Simulation summary

HSE06 gives the C-Y pair (C_Al–Y_Al) in sapphire (Al2O3) (charge 0, spin 1/2, about C1 symmetry, nucleus: Y with 7 O at 1.98 to 2.98 Å, part of the defect, 3.19 Å from the atom with the most spin) (remark: the isotropic part lacks core polarization) a ⁸⁹Y hyperfine A-tensor eigenvalue of smallest magnitude of -7.70 MHz, an intermediate-magnitude principal value of the ⁸⁹Y hyperfine tensor of -7.77 MHz and a largest-magnitude principal component of A(⁸⁹Y) of -9.77 MHz.

r²SCAN+rVV10//rev-vdW-DF2 predicts that the reaction Zr(CH3O)(MeCp)2(CH3)(g) + 2 [AlCl3]2(g) + 5/2 H2(g) → ZrAl3(s) + Al(CH3)Cl2(g) + 2 cyclo[C(CH2)CHCHCHCH](g) + CO(g) + 10 HCl(g) (remark: this method missed its lab check, putting depositions too far uphill) has an electronic energy change of the reaction, ΔE of 19.73 eV, a reaction free energy at 200 °C with each gas at 1 bar of 13.01 eV, a reaction free energy at 300 °C with each gas at 1 bar of 11.77 eV and a reaction free energy at 400 °C with each gas at 1 bar of 10.53 eV.

rev-vdW-DF2 gives the band of the bend of SiH bonded to three Si (the higher in wavenumber of 2 such; one mode per cell) beside the reacting site before the step SiH3CH3(g) → SiH2CH3* + H* (at two bonded surface atoms (bare Si and bare Si)) on otherwise H-covered Si(110) (1.3 nm² cell) (remark: not checked against measurements) an IIR per cell (E ⊥ surface) of 0.3 km/mol.

r2SCAN gives an In atom (bonded to 5 O; 3.52 Å from the defect) at an O vacancy holding two H (charge +2; as one H on metal and a hydroxyl; the missing O was bonded to 3 In; nearest metals In at 2.0 Å, In at 2.3 Å, In at 2.7 Å, Zn at 2.8 Å and In at 3.5 Å) in amorphous oxide of In and Zn in the atomic ratio 5:1 (remark: such values missed their lab check, which had only other elements; a learned potential made the glass) a ¹¹⁵In nuclear quadrupole coupling constant (C_Q) of 220 MHz and a quadrupolar asymmetry parameter ηQ of 0.38.

HSE06 gives the Fe-Ge pair (Fe_Ga–Ge_Ga) in wurtzite GaN (P63mc) (charge 0, spin 2, about C1 symmetry, nucleus: Ge with 4 N at 1.83 to 1.89 Å, part of the defect, 3.22 Å from the atom with the most spin) (remark: the isotropic part lacks core polarization) a ⁷³Ge A-tensor principal component with the smallest absolute value of -0.03 MHz, an intermediate-magnitude principal value of the ⁷³Ge hyperfine tensor of 0.12 MHz and a germanium-73 hyperfine interaction along the principal axis of strongest coupling of 0.21 MHz.

PBEsol ΔSCF on r²SCAN geometries predicts that an O atom (bonded to 1 H at 0.97 Å, 1 Ti at 2.06 Å and 1 Ta at 2.13 Å; bonded to the added H; 2.0 Å into the amorphous Ta2O5 from the electrode's outer plane) at interstitial H (2.4 Å into the amorphous Ta2O5 from the electrode's outer plane) in a stack of TiN(001)/amorphous Ta2O5/TiN(001) with an excess of 5.2 O atoms nm⁻² (remark: atoms' shifts narrowly missed their lab check; one small model of the interface; the shift's zero is unsure by a few tenths of an eV) has an EB(O 1s) − ⟨EB⟩(O 1s in defect-free amorphous Ta2O5, 3–5.5 Å from the metal) of 1.09 eV, an O 1s core-level shift in the initial-state approximation, referenced to the average over sites 3–5.5 Å from the metal in defect-free a-Ta2O5 of 0.54 eV and a final-state contribution to the O 1s core-level shift relative to the average line 3 to 5.5 Å from the metal in defect-free amorphous Ta2O5 of 0.55 eV.

r²SCAN+rVV10 gives the band of the bend of OH bonded to Si (mixed with the Si-O stretch of OH bonded to Si; motion of the slab's own bonds; the lower in wavenumber of 2 such; one mode per cell) at the reacting site before the step O-SiMe3* + HfCl4 → O-HfCl3* + SiMe3Cl (earlier: SiMe3(NMe2) binds at O-H and loses NMe2 as HNMe2) on alpha-cristobalite SiO2 (101) surface carrying 4.9 × 10¹⁴ single silanols/cm² (1.6 nm² supercell) (remark: such values missed their lab check in r2SCAN+rVV10) a harmonic wavenumber of 885 cm-1.

HSE06 ΔSCF on r²SCAN geometries gives an O atom (neighbours Zn at 1.89 Å (which has 3 O), Zn at 2.07 Å (4 O), In at 2.29 Å (6 O), In at 2.32 Å (5 O); 2.3 Å from the defect) at an O vacancy (charge 0; the missing O was bonded to 5 Zn; nearest metals Zn at 1.7 Å, Zn at 1.8 Å, Zn at 2.0 Å, Zn at 2.1 Å and Zn at 2.5 Å) in amorphous oxide of In and Zn in the atomic ratio 1:2 (remark: not checked against measurements; a learned potential made the glass; it may ionize in a larger cell) a core-electron binding energy shift ΔCEBE of O 1s from the O mean in the defect-free film of 0.01 eV.

HSE06 gives Gd on In's site in zinc-blende InAs (F-43m) (neutral) a separation between the gadolinium atom and each of its 4 nearest arsenic atoms of 2.77 Å and a radial force constant kr between Gd and each of its 4 nearest As neighbours of 6.1 eV/Å².

TASK on r²SCAN geometries gives rutile GeO2 (P42/mnm) doped with Mo on 2.08% of the Ge sites (7.5×10²⁰ cm⁻³) (without spin-orbit coupling, periodic arrangement of neutral dopant atoms, undoped bulk r2SCAN cell dimensions) (remark: not checked against measurements) a proportion of the CBM wavefunction residing on Mo of 0.3 % and a spin splitting at the bottom of the conduction band (E_minority − E_majority) of 0.012 eV.

G0W0@ωB97X-D3(BJ)//ωB97X-D3(BJ) gives gaseous GaMe(dmae) (name: (2-dimethylaminoethoxo)(methyl)gallium) (remark: not checked against measurements) a binding energy of the occupied level numbered 13 from the HOMO, degenerate sets counted once of 13.5 eV, a binding energy of the occupied level numbered 14 from the HOMO, degenerate sets counted once of 14.0 eV, a binding energy of the occupied level numbered 15 from the HOMO, degenerate sets counted once of 14.3 eV, a binding energy of the occupied level numbered 16 from the HOMO, degenerate sets counted once of 14.8 eV, a binding energy of the occupied level numbered 17 from the HOMO, degenerate sets counted once of 14.9 eV and a binding energy of the occupied level numbered 18 from the HOMO, degenerate sets counted once of 15.4 eV.

RPBE gives the Σ17 (410)[001] symmetric tilt grain boundary in fcc Cu (uniaxially strained along the GB normal at 0 K with no lateral relaxation, 54-site bicrystal, minimum width 3.6 Å, GB spacing 12 Å) (remark: not checked against measurements) a relative ideal tensile strength change compared with the pristine crystal tensioned along the same axis in its primitive cell of -40.8 %.

RPBE at r²SCAN's lattice gives the B-H pair (B_In–H_i) in zinc-blende InP (charge +1, C3v symmetry, local vibrational mode: the 2nd highest of 10, 2-fold degenerate) an ω_harm (64-site cell, 1 k-point) of 663 cm-1.

HSE06 gives the Mg-F pair (Mg_Si–F_i) in 4H-SiC (Si(h) site, total magnetization 0 μ_B (q = -1) and 1 μ_B (q = -2), metastable structure at q = -1) (remark: one charge is never the lowest (negative U)) an ε(1-/2-) − Ev of 2.20 eV and an Ec − ε(1-/2-) of 0.94 eV.

PBEsol on r²SCAN geometries gives vanadium interstitial in amorphous Ti47N33O20 (initial guess: largest voids, structure relaxed, mean across sites) (remark: the same calculation in r2SCAN missed its lab check; a learned potential made the glass; single hops understate the barrier to diffusion) an energy barrier of the most facile single hop of 1.18 eV.

rev-vdW-DF2 gives the elementary step cyclo[C(CH3)(NCH3)N(CH3)SiH]* → cyclo[C(CH3)(NCH3)N(CH3)Si]* + H* on the Ni(111) surface (remark: not checked against measurements; a bond is so stretched that an adsorbate may be little more than its pieces) a ΔE of reaction with adsorbates at infinite separation of -0.58 eV.

r²SCAN-D4//ωB97X-D3(BJ) predicts that the gas-phase Si(OCH3)4···AlCl3 adduct formed prior to ligand exchange to SiCl(OCH3)3 and Al(CH3O)Cl2 (in the singlet electronic state) (remark: not checked against measurements) has a H_rel (298 K, separated reactants as zero) of -132.7 kJ/mol.

PBEsol ΔSCF on r²SCAN geometries gives the Al-La pair (Al_Hf–La_Hf) in ordered Hf0.5Zr0.5O2 (Pc) (polar orthorhombic phase, Hf and Zr in alternate (001) planes, charge -2, atom: Al with 5 O at 1.83 to 2.15 Å, part of the defect) (remark: such values missed their lab check, which had only other elements) an Al 2p BE shift referenced to the aluminum-on-hafnium defect with charge -1 of -0.20 eV.

HSE06 predicts that Si on Zr's site next to a vacancy of O in monoclinic ZrO2 (P21/c) (charge +1, spin 1/2, on the O site with 3 Zr at a mean 2.09 Å, about C1 symmetry) (remark: this charge is never the stable one) has an integrated spin density summed over all O sites of 0.31 electrons, an integrated spin density summed over all Si sites of 0.01 electrons and an integrated spin density summed over all Zr sites of 0.68 electrons.

RPBE on rescaled rev-vdW-DF2 geometries predicts that Si-terminated C49-TiSi2(021) with one Ti atom 4.2 Å below the surface replaced by S (axes a < c < b, S shifts off its nominal site) (remark: the same calculation in rev-vdW-DF2 missed its lab check on pure metals; the real surface would probably be partly covered by its own adatoms; reference state: metastable, as a structure with a displaced host atom lies lower) has a segregation energy relative to the equivalent site 4.5 Å below the surface (negative if this site is favored) of 0.41 eV.

PBEsol on r²SCAN geometries predicts that Rh diffusion by exchange with a vacancy in Ti3SiC2 (P63/mmc) (Si-site substitutional–vacancy pair, vacancy also on the Si site) (remark: not checked against measurements; a lower path may be missing; activation energies built on it missed their lab check) has a migration barrier within the (001) plane of 0.80 eV and a maximum saddle-point energy of the dopant-moving jumps, with the lowest dopant–vacancy pair as zero of 0.23 eV.

r²SCAN+rVV10 predicts that the reaction Si-Si + NH3 → Si-NH2 + H-Si of one molecule with one Si-Si bond in Si52N56H16 model of Si-rich a-SiN:H with 13% hydrogen content (with the molecule sitting beside a chosen 2.34 Å Si–Si bond, before reaction, whose attacked Si is bonded to 3 N and 1 Si and whose leaving Si is bonded to 2 N and 2 Si at 98°, 118° and 121° to it) (remark: the glass is a bond-switching model; other bonds change too) has an internuclear distance r(Si–Si), attacked atom to leaving atom of 2.35 Å, an internuclear distance r between the attacked silicon and the nitrogen of the attacking molecule of 4.10 Å, a d(N_molecule–H_transferred) of 1.03 Å and a Si(leaving)–H(transferred) distance of 3.18 Å.

r²SCAN+rVV10//rev-vdW-DF2 gives the elementary step Rh(acac)3* → Rh(acac)2* + acac* on Rh(111) with 1.3 acac nm⁻² preadsorbed (1.57 nm² cell, acac: acetylacetonate) (remark: the same calculation in rev-vdW-DF2 missed its lab check on clean surfaces' barriers; the energy of spin polarization is rev-vdW-DF2's; any barrier to entering the layer is left out; DFT didn't follow the whole path; the slab's lower magnetic state isn't used; further bonds break past the saddle) a transition-state energy relative to the gas-phase reactant of -0.44 eV.

DD-PBE0 on HSE06 geometries gives the Nb-Si pair (Nb_Hf–Si_Hf) in m-HfO2 (charge 0, spin 1/2, about C1 symmetry, nucleus: O with 1 Nb at 2.01 Å and 2 Hf at 2.15 to 2.18 Å, 2.01 Å from the atom with the most spin) an isotropic ¹⁷O hyperfine constant A_iso of 2.98 MHz, an anisotropic ¹⁷O hyperfine coupling constant b (A∥ = a + 2b) of -3.22 MHz, an e²qQ/h for ¹⁷O of -1.18 MHz and a Voronoi atomic spin population ρ of 0.020 electrons.

HSE06 ΔSCF on r²SCAN+rVV10 geometries gives a surface Ga atom (bonded to 4 O; 0.1 Å below the adsorbate-free surface's top heavy atom; one of 2 alike) beside reacted SiHMe3 (split into C3H9Si (on O) and H (on Ga)) on pristine (010) facet of β-phase Ga2O3 (adsorbate coverage of 0.73 per nm²) (remark: its lab check passed, but had no case like this; the surface is metastable, as it has a lower form; its calibration, in a metal, may not carry over; other products may be lower) a Ga 2p3/2 binding energy (referenced to the vacuum level of the adsorbate-free surface, calibrated to one measured line) of 1123.27 eV.

r2SCAN gives a N interstitial defect (N_i) in MoP (P-6m2) (NH3/H2 atmosphere at 1 bar per gas, in the absence of compound formation) (remark: not checked against measurements) a log₁₀ ceq (dissolved N atoms per host atom, T = 100 °C) of -41.9, a log₁₀ ceq (dissolved N atoms per host atom, T = 400 °C) of -22.8 and a log₁₀ ceq (dissolved N atoms per host atom, T = 800 °C) of -13.8.

HISS predicts that substitutional Cl on the O site in amorphous In-Zn-O (In:Zn = 1:5) (site-averaged) (remark: a learned potential made the glass; not checked against measurements; the sites that gave a value needn't be typical) has an incorporation energy of ½Cl2 into the O vacancy (initial charge 0, final charge +1, Fermi energy at the CBM, negative if exothermic) of -2.36 eV and an incorporation energy of ½Cl2 into the O vacancy (initial charge +2, final charge +1, Fermi energy at the CBM, negative if exothermic) of -2.71 eV.

LAK on r²SCAN geometries predicts that an O atom (bonded to 4 In at 2.13 to 2.32 Å) (the higher in coupling of 2 such) in amorphous oxide of In and Ga in the atomic ratio 2:1 (non-defective cell, melt-quench realization 3) (remark: such values missed their lab check; a learned potential made the glass) has an electric quadrupole coupling constant C_Q of the O-17 nucleus of 3.00 MHz.

HISS predicts that the C-Ti pair (C_Si–Ti_Si) in beta-Si3N4 (overall spin moment 0 μB when the defect charge is -2, 1 μB when it is -3, metastable arrangement when it is -3) (remark: the spin is unsure; this method missed its lab check) has an ε(2-/3-) − Ev of 5.31 eV and an Ec − ε(2-/3-) of 1.32 eV.

HSE06 (relaxed in HSE06) + transition-state theory with r²SCAN prefactors predicts that an O vacancy holding one H in amorphous In-Ge oxide (In:Ge = 5:1) (mean over sites) (remark: a learned potential made the glass; not checked against measurements; in r2SCAN it would probably ionise first at some sites) has a log10 hopping rate [s⁻¹], metal-bound H to OH, lowest-Ea hop, charge state +1, 100 °C of -0.2, a log10 hopping rate [s⁻¹], metal-bound H to OH, lowest-Ea hop, charge state +1, 250 °C of 3.6 and a log10 hopping rate [s⁻¹], metal-bound H to OH, lowest-Ea hop, charge state +1, 400 °C of 5.8.

PBEsol ΔSCF on r²SCAN+rVV10 geometries predicts that a Si atom (bonded to 4 Br, and to O and Ir of the surface) of intact adsorbed SiBr4 on Ir(111)-(2×2)-O (θ = 1/4, fcc sites) (adsorbate coverage of 0.98 per nm²) (remark: not checked against measurements; at best metastable, as a reacted form is lower) has a XPS chemical shift of Si 2p3/2 vs. Si bonded to 4 Br in SiBr4(g) (adsorbate-free surface work function added) of -2.41 eV.

TASK on r²SCAN geometries predicts that Zn2SnO4 (P4122) with substitutional Cl_O on 1.56% of O sites, 7.7×10²⁰ /cm³ (periodic array of neutral dopants, site beside 3 Zn and 1 Sn, at the undoped r2SCAN lattice, no spin-orbit coupling) (remark: the same calculation in HSE06 missed its lab check) has a Fermi level relative to the valence band maximum of 3.766 eV, a blue shift of the absorption edge of 0.865 eV, a m*_opt (electrons) of 0.420 m₀ and an unscreened plasma energy ħω_p of 1.59 eV.